Simulation summary

## Si-doped Pt at 700 K
DFT-r2SCAN results
segregation energy at the most favorable site: -1.51 eV
excess volume per solute atom: -2.89 Å³